{"compound": "Cu6GaGe", "space_group": "P-6m2", "method": "LDA (VWN)", "N(E) within ~0.2 eV of EF [states/eV per atom]": 0.316}